DFT results

Calculations on Ag₃CdFe₃F₁₄ [R3̄m] with r²SCAN yield a shear modulus of 28 GPa and a Young's modulus E of 73 GPa.

Calculations on CsZr₃F₁₃ [P6₃mc] with r2SCAN+rVV10 yield a shear modulus of 25 GPa and a Young's modulus E of 62 GPa.

With r²SCAN, we obtain for dry ice (CO₂) a shear modulus of 4 GPa and a Young's modulus E of 11 GPa. Experimentally, it has a Young's modulus of 13.12 GPa (solid, 80 K).

With r²SCAN, we obtain for Ti₂W₅Fe₆ [R3̄m] a shear modulus of 100 GPa and a Young's modulus E of 258 GPa.

With r²SCAN, we obtain for Nb₂N₃ [P2₁/c] (treated as non-magnetic) a shear modulus of 101 GPa and a Young's modulus E of 273 GPa.

With GGA-PBEsol, we obtain for HfOs3B [Pm-3m] a shear modulus of 186 GPa and a Young's modulus E of 463 GPa.

Calculations on MnAlB₄ [I4̄m2] with r²SCAN yield a shear modulus of 121 GPa and a Young's modulus E of 295 GPa.

With r2SCAN+U+rVV10, we obtain for Fr4MnCl6 [R-3c] a shear modulus of 9 GPa and a Young's modulus E of 23 GPa.

With r²SCAN, we obtain for HfTaBC [Cmcm] a shear modulus of 178 GPa and a Young's modulus E of 437 GPa.

With r2SCAN+D4, we obtain for As2TeSe2 [P21/c] a shear modulus of 12 GPa and a Young's modulus E of 31 GPa.

With r2SCAN+rVV10, we obtain for BiNiO₂F [Cc] a shear modulus of 43 GPa and a Young's modulus E of 112 GPa.

With GGA-PBEsol, we obtain for AcCoNi4 [P-6m2] a shear modulus of 57 GPa and a Young's modulus E of 152 GPa.